When a two-dimensional crystal of ordered In0.5Ga0.5Se [#160] (3-layer stack) is calculated with PET-MAD-S 1.6+D3(BJ) (machine-learned potential), the cleavage energy is 0.3 J/m².